Calculated properties

* wet chemical oxidation of the Ge-Si bond in SiGe (cluster model GeH$_2$F-SiH$_3$) by aqueous H$_2$O$_2$, 3 extra explicit H2O, [etchant] = 1 M, multistep oxidation pathway: DLPNO-CCSD(T)/CBS//B3LYP-D4 plus ωB97M-V/SMD solvation (remark: this method missed its lab check; in ωB97M-V/SMD it lies below a neighboring minimum, so is no barrier from that side) ΔG$_{TS1}$ referenced to the separate reactants (Si–O bond making and H transfer, T = 25 °C) 75.2 kJ/mol
* breaking of the Si-N bond by NH$_2$O⁻(aq) in SiN_x modeled as the cluster Si(NH$_2$)$_3$-N(SiH$_3$)$_2$, associative attack at 1 molar etchant, with 3 more water molecules included explicitly: ωB97M-V/C-PCM//B3LYP-D4 (remark: this method missed its lab check; no saddle was found, so a constrained structure stands in for it) relative Gibbs energy of TS1 (Si-O formation, 25 °C, separated reactants taken as zero) 39.2 kJ/mol
* cleavage of the Si–C bond in SiF$_3$-CH$_3$, a molecular model of low-k organosilicate glass, by the F⁻ ion in water, associative attack at 1 molar etchant, with 6 more water molecules included explicitly: ωB97M-V/C-PCM//B3LYP-D4 (remark: this method missed its lab check; no saddle was found, so a constrained structure stands in for it) relative Gibbs energy of TS1 (Si-F formation, 25 °C, separated reactants taken as zero) 32.5 kJ/mol
* the aqueous cleavage of the Si-N bond of Si(NH2)2(OH)-N(SiH3)2 (a cluster model of silicon nitride) by H3PO4 with H3O⁺, 3 further explicit waters, etchant at 1 mol/L, its parts already together, associative path: LC-ωPBE-D3(BJ)/SMD//B3LYP-D4 (remark: this method missed its lab check; in ωB97M-V/SMD it lies below a neighboring minimum, so is no barrier from that side) relative Gibbs energy of TS1 (Si-O formation, 25 °C, separated reactants taken as zero) -16.9 kJ/mol
* the aqueous cleavage of the In-P bond of In(OH)2(H2O)-PH2 (a cluster model of InP) by water, no further explicit waters, etchant at 1 mol/L, hydrolysis: DLPNO-CCSD(T)/CBS//B3LYP-D4 plus ωB97M-V/SMD solvation (remark: this method missed its lab check; includes the metal's uptake of water; the metal may hold too few waters) ΔG(TS1) relative to reactants at infinite separation, 2 H transfers, 25 °C 113.5 kJ/mol, Gibbs free energy of the intermediate (bond intact, no new ligand other than water on the metal) relative to the separated reactants at 25 °C 38.3 kJ/mol, Gibbs free energy of TS2 (In–P bond cleavage) relative to the separated reactants at 25 °C 49.8 kJ/mol
* cleavage of the Si–N bond of the silicon nitride cluster model SiF$_3$-N(SiH$_3$)$_2$ by HF in aqueous solution, associative attack at 1 molar etchant, with 6 more water molecules included explicitly: PBE0-D3(BJ)/SMD//B3LYP-D4 (remark: this method missed its lab check; no saddle was found, so a constrained structure stands in for it) ΔG$_{TS1}$ referenced to the separate reactants (Si–F bond making and H transfer, T = 25 °C) 33.4 kJ/mol
* wet-etch step in which HF in water breaks the In-As bond of the InAs cluster model In(OH)$_2$(H$_2$O)-AsH$_2$, 4 extra explicit H2O, [etchant] = 1 M, incoming ligand coordinates to the metal first: ωB97M-V/SMD//B3LYP-D4 (remark: this method missed its lab check; no saddle was found, so a constrained structure stands in for it; includes the metal's uptake of water; the metal may hold too few waters) relative Gibbs energy of TS1 (In-F formation, 25 °C, separated reactants taken as zero) 15.7 kJ/mol
* aqueous cleavage of the Si-O bond of Si(OH)3-OH by acetic acid, associative attack at 1 molar etchant, with 3 more water molecules included explicitly: PBE0-D3(BJ)/SMD//B3LYP-D4 (remark: this method missed its lab check; no saddle was found, so a constrained structure stands in for it) relative Gibbs energy of TS1 (Si-O formation, 25 °C, separated reactants taken as zero) 62.8 kJ/mol
* the aqueous cleavage of the Si-Si bond of SiF3-SiH2PH2 (a cluster model of phosphorus-doped silicon) by F⁻, 3 further explicit waters, etchant at 1 mol/L, associative path: LC-ωPBE-D3(BJ)/SMD//B3LYP-D4 (remark: this method missed its lab check; no saddle was found, so a constrained structure stands in for it) relative Gibbs energy of TS1 (Si-F formation, 25 °C, separated reactants taken as zero) 30.2 kJ/mol
* Si–Si bond cleavage in the SiGe cluster model SiF$_3$-Si(SiH$_3$)$_2$GeH$_3$ by F⁻ in aqueous solution, associative attack at 1 molar etchant, with 3 more water molecules included explicitly: r2SCAN-D4/SMD//B3LYP-D4 (remark: this method missed its lab check; no saddle was found, so a constrained structure stands in for it) relative Gibbs energy of TS1 (Si-F formation, 25 °C, separated reactants taken as zero) 27.8 kJ/mol
* aqueous cleavage of the B-O bond of B(OH)F-OSi(OH)3 (a cluster model of borosilicate glass) by F⁻ with NH4⁺, explicit solvation by 3 extra waters, 1 molar etchant in preassociated form, associative channel: ωB97M-V/SMD//B3LYP-D4 (remark: this method missed its lab check; in ωB97M-V/SMD it lies below a neighboring minimum, so is no barrier from that side) relative Gibbs energy of TS1 (B-F formation, 25 °C, separated reactants taken as zero) 9.3 kJ/mol, ΔG‡(TS2, H transfer) measured from the separated reactants at 25 °C 29.8 kJ/mol
* W–O bond cleavage in WO$_2$(OH)-OWO$_2$OH (WO$_3$ cluster model) by acetic acid in aqueous solution, 3 extra explicit H2O, [etchant] = 1 M, incoming ligand coordinates to the metal first: r2SCAN-D4/SMD//B3LYP-D4 (remark: this method missed its lab check; includes the metal's uptake of water; the metal may hold too few waters; forms with a further bridge, which can be much lower, were left out) relative Gibbs energy of TS1 (W-O formation, 25 °C, separated reactants taken as zero) -29.9 kJ/mol, ΔG of the first intermediate (bond unbroken, new non-aqua ligand on the metal) vs. separated reactants at 25 °C -48.2 kJ/mol, ΔG‡(TS2, H transfer) measured from the separated reactants at 25 °C -32.6 kJ/mol, G(INT2) − G(separated reactants) at 25 °C (bond intact, new non-aqua ligand on the metal) -29.7 kJ/mol, ΔG(TS3, W–O cleavage) vs. separated reactants at 25 °C -7.5 kJ/mol
* wet-etch step in which HCl in water breaks the Ge-Se bond of the GeSe cluster model GeH$_2$(OH)-SeGeH$_3$, explicit solvation by 3 extra waters, 1 molar etchant in preassociated form, associative channel: r2SCAN-D4/SMD//B3LYP-D4 (remark: this method missed its lab check; no saddle was found, so a constrained structure stands in for it) relative Gibbs energy of TS1 (Ge-Cl formation, 25 °C, separated reactants taken as zero) 54.2 kJ/mol
* aqueous-phase reaction of GeH$_3$-OH with water that breaks the Ge–O bond, +3 explicit H2O, pure H2O, associative: PBE0-D3(BJ)/SMD//B3LYP-D4 (remark: this method missed its lab check; in ωB97M-V/SMD it lies below a neighboring minimum, so is no barrier from that side) relative Gibbs free energy of TS1 (Ge-O bond forming and 2 H transfers, 25 °C, separated reactants set to zero) 86.4 kJ/mol
* Ge-O bond breaking by H$_2$O$_2$(aq), without O-O scission, in GeO modeled as a Ge(OH)-OGeOH cluster, associative attack at 1 molar etchant, with 3 more water molecules included explicitly: ωB97M-V/C-PCM//B3LYP-D4 (remark: this method missed its lab check; no saddle was found, so a constrained structure stands in for it) relative Gibbs energy of TS1 (Ge-O formation, 25 °C, separated reactants taken as zero) 38.2 kJ/mol, Gibbs energy of the third transition state relative to the separated reactants (Ge-O forms and Ge-O breaks, 25 °C) 27.6 kJ/mol
* water attack on cluster-modeled SiO$_2$ (SiF$_3$-OSiH$_3$) with Si-O bond rupture in aqueous solution, +2 explicit H2O, pure H2O, associative: ωB97M-V/C-PCM//B3LYP-D4 (remark: this method missed its lab check; no saddle was found, so a constrained structure stands in for it) relative Gibbs energy of TS1 (Si-O formation, 25 °C, separated reactants taken as zero) 24.2 kJ/mol
* the aqueous cleavage of the Si-O bond of SiF3-OSiH3 (a cluster model of SiO2) by OH⁻, 2 further explicit waters, etchant at 1 mol/L, associative path: PBE0-D3(BJ)/SMD//B3LYP-D4 (remark: this method missed its lab check; no saddle was found, so a constrained structure stands in for it) ΔG$_{TS1}$ referenced to the separate reactants (Si–O bond making and H transfer, T = 25 °C) 33.7 kJ/mol
* Si-H bond breaking by aqueous NH$_2$O⁻ etchant on silicon (Si(SiH$_3$)$_2$F-H cluster model), associative attack at 1 molar etchant, with 3 more water molecules included explicitly: r2SCAN-D4/SMD//B3LYP-D4 (remark: this method missed its lab check; no saddle was found, so a constrained structure stands in for it) ΔG$_{TS1}$ referenced to the separate reactants (Si–O bond making and H transfer, T = 25 °C) 26.0 kJ/mol
* breaking of the Si-N bond by OH⁻(aq) in SiN_x modeled as the cluster Si(OH)$_3$-NHSiF$_3$, associative attack at 1 molar etchant, with 3 more water molecules included explicitly: r2SCAN-D4/SMD//B3LYP-D4 (remark: this method missed its lab check) ΔG$_{TS1}$ referenced to the separate reactants (Si–O bond making and H transfer, T = 25 °C) 33.4 kJ/mol, ΔG(separated reactants → intermediate adduct) at 25 °C 3.8 kJ/mol, product-complex free energy at 25 °C, referenced to the free reactants -43.6 kJ/mol
* the aqueous oxidation of the Si-Ge bond of SiH3-GeH3 (a cluster model of SiGe) by H2O2 with HF, 3 further explicit waters, etchant at 1 mol/L, its parts already together, multistep oxidation: PBE0-D3(BJ)/SMD//B3LYP-D4 (remark: this method missed its lab check; in ωB97M-V/SMD it lies below a neighboring minimum, so is no barrier from that side) relative Gibbs free energy of TS1 (Si-O bond forming and 4 H transfers, 25 °C, separated reactants set to zero) 91.5 kJ/mol
* aqueous-phase Zn–O bond scission by H$_3$PO$_4$ in the Zn(OH)(H$_2$O)$_2$–OSn(OH)$_3$ cluster model of In-, Ga-, Zn- or Sn-based oxides (IGZO, ITO, etc.), 3 extra explicit H2O, [etchant] = 1 M, incoming ligand coordinates to the metal first: LC-ωPBE-D3(BJ)/SMD//B3LYP-D4 (remark: this method missed its lab check; a structure keeps a stray imaginary mode; includes the metal's uptake of water; the metal may hold too few waters; forms with a further bridge, which can be much lower, were left out) relative Gibbs energy of TS1 (Zn-O formation, 25 °C, separated reactants taken as zero) -123.7 kJ/mol
* wet-etch step in which HF in water breaks the Al-O bond of the Al$_2$O$_3$ cluster model Al(OH)F(H$_2$O)-OAl(OH)$_2$(H$_2$O), 3 extra explicit H2O, [etchant] = 1 M, incoming ligand coordinates to the metal first: r2SCAN-D4/SMD//B3LYP-D4 (remark: this method missed its lab check; includes the metal's uptake of water; the metal may hold too few waters; forms with a further bridge, which can be much lower, were left out) relative Gibbs energy of TS1 (Al-F formation, 25 °C, separated reactants taken as zero) -13.6 kJ/mol
* Hf–O bond cleavage in Hf(OH)F$_2$-OHf(OH)$_3$ (a cluster model of HfO$_2$) by HF together with H$_3$O⁺ in aqueous solution, 3 more waters included explicitly, 1 mol dm⁻³ etchant with its components already associated, metal first takes up the new ligand: PBE0-D3(BJ)/SMD//B3LYP-D4 (remark: this method missed its lab check; a structure keeps a stray imaginary mode; includes the metal's uptake of water; the metal may hold too few waters; forms with a further bridge, which can be much lower, were left out) relative Gibbs energy of TS1 (Hf-F formation, 25 °C, separated reactants taken as zero) -99.7 kJ/mol
* HF attack in aqueous solution that breaks the Si–Si bond of SiH$_2$-Si on a (100)-type edge of a ten-atom silicon cage passivated with hydrogen, associative attack at 1 molar etchant, with 3 more water molecules included explicitly: ωB97M-V/C-PCM//B3LYP-D4 (remark: this method missed its lab check; in ωB97M-V/SMD it lies below a neighboring minimum, so is no barrier from that side) relative Gibbs free energy of TS1 (Si-F bond forming and 2 H transfers, 25 °C, separated reactants set to zero) 91.2 kJ/mol, free energy of the H-transfer transition state TS3 relative to the isolated reactants at 25 °C 99.4 kJ/mol
* aqueous cleavage of the Ge-O bond of Ge(GeH3)3-OH (a cluster model of germanium) by OH⁻, associative attack at 1 molar etchant, with 3 more water molecules included explicitly: ωB97M-V/SMD//B3LYP-D4 (remark: this method missed its lab check; no saddle was found, so a constrained structure stands in for it) relative Gibbs energy of TS1 (Ge-O formation, 25 °C, separated reactants taken as zero) 36.6 kJ/mol
* the aqueous cleavage of the Si-O bond of SiH(SiH3)2-OH (a cluster model of silicon) by water, 3 further explicit waters, in pure water, associative path: r2SCAN-D4/SMD//B3LYP-D4 (remark: this method missed its lab check; in ωB97M-V/SMD it lies below a neighboring minimum, so is no barrier from that side) relative Gibbs free energy of TS1 (Si-O bond forming and 2 H transfers, 25 °C, separated reactants set to zero) 74.3 kJ/mol, ΔG‡(TS2, H transfer) measured from the separated reactants at 25 °C 75.8 kJ/mol
* the aqueous cleavage of the Si-O bond of Si(C(CH3)3)(OH)2-OSiH3 (a cluster model of a low-k film or a silane's monolayer) by water (helped by H3PO4), 3 further explicit waters, etchant at 1 mol/L, associative path: PBE0-D3(BJ)/SMD//B3LYP-D4 (remark: this method missed its lab check; in ωB97M-V/SMD it lies below a neighboring minimum, so is no barrier from that side) relative Gibbs free energy of TS1 (Si-O bond forming and 2 H transfers, 25 °C, separated reactants set to zero) 108.7 kJ/mol
* aqueous cleavage of the Si-O bond of Si-OH at a bridgehead of the cage Si(OSiH2O)3SiH (a cluster model of SiO2) by acid hydrolysis with H3O⁺, associative attack at 1 molar etchant, with 3 more water molecules included explicitly: r2SCAN-D4/SMD//B3LYP-D4 (remark: this method missed its lab check; in ωB97M-V/SMD it lies below a neighboring minimum, so is no barrier from that side; probably too high, as the hydronium must stay beside the bond) ΔG$_{TS1}$ referenced to the separate reactants (Si–O bond making and H transfer, T = 25 °C) 74.0 kJ/mol, ΔG(TS2, Si–O cleavage + H transfer) vs. separated reactants at 25 °C 75.7 kJ/mol
* breaking of the Si-C bond of SiF$_3$-CH=CH$_2$ by the OH⁻ anion in aqueous solution (cluster model of an as-deposited or plasma-exposed low-k film), associative attack at 1 molar etchant, with 3 more water molecules included explicitly: PBE0-D3(BJ)/SMD//B3LYP-D4 (remark: this method missed its lab check; no saddle was found, so a constrained structure stands in for it; in ωB97M-V/SMD it lies below a neighboring minimum, so is no barrier from that side) ΔG$_{TS1}$ referenced to the separate reactants (Si–O bond making and H transfer, T = 25 °C) 34.9 kJ/mol
* the aqueous cleavage of the Ge-Si bond of GeH(SiH3)(OH)-SiH3 (a cluster model of SiGe) by F⁻ with NH4⁺, 3 further explicit waters, etchant at 1 mol/L, its parts already together, direct path with no adduct: r2SCAN-D4/SMD//B3LYP-D4 (remark: this method missed its lab check; no saddle was found, so a constrained structure stands in for it) G(TS1) − G(separated reactants) for Ge-F formation and Ge-Si cleavage at 25 °C 135.9 kJ/mol
* Al–O bond cleavage in Al(OH)F(H$_2$O)-OAl(OH)$_2$(H$_2$O) (a cluster model of Al$_2$O$_3$) by HF together with H$_3$O⁺ in aqueous solution, 3 more waters included explicitly, 1 mol dm⁻³ etchant with its components already associated, metal first takes up the new ligand: r2SCAN-D4/SMD//B3LYP-D4 (remark: this method missed its lab check; includes the metal's uptake of water; the metal may hold too few waters; forms with a further bridge, which can be much lower, were left out) relative Gibbs energy of TS1 (Al-F formation, 25 °C, separated reactants taken as zero) -58.0 kJ/mol, Gibbs free energy of TS2 (Al–O bond cleavage) relative to the separated reactants at 25 °C -67.2 kJ/mol, product-complex free energy at 25 °C, referenced to the free reactants -89.3 kJ/mol
* the aqueous cleavage of the Ge-O bond of Ge(GeH3)3-OGeH3 (a cluster model of germanium's native oxide) by F⁻, 3 further explicit waters, etchant at 1 mol/L, associative path: ωB97M-V/SMD//B3LYP-D4 (remark: this method missed its lab check; no saddle was found, so a constrained structure stands in for it) relative Gibbs energy of TS1 (Ge-F formation, 25 °C, separated reactants taken as zero) 64.1 kJ/mol, Gibbs free energy of TS2 (Ge–O bond cleavage) relative to the separated reactants at 25 °C 84.2 kJ/mol